Simulation summary

Crystal	Space group	Theory	V/N [Å^3/atom]
LaAlSi	P-6m2, #187	r2SCAN	23.1